Computed values

r2SCAN meta-GGA run on KIn2O3 in I4/mmm finished: zero-frequency permittivity ε(0) used in polaron modelling = 9.7